Simulation summary

## Cu2InLaTe4 (P2/m)
HSE06 results
calculated bandgap energy: 0.48 eV

## Al8Ta2W (C2/m)
optPBE-vdW results
calculated bandgap energy: 0.00 eV

## C8H6Br4 (P-1)
HSE06+D3(BJ) results
calculated bandgap energy: 3.91 eV

## MgRh2Ti2Zn (C2/m)
SCAN+rVV10 results
calculated bandgap energy: 0.00 eV

## Fe6Ga2N (Fm-3m)
revTPSS results
calculated bandgap energy: 0.00 eV

## LiPd2Sb (Fm-3m)
PBEsol+DMFT results
calculated bandgap energy: 0.00 eV

## Al8N2AsP3Sb2 (C2), on the lattice of Ga8N2AsP3Sb2
r²SCANh results
calculated bandgap energy: 1.63 eV

## CsO4RbW (I-4)
DD-r²SCANH results
calculated bandgap energy: 8.52 eV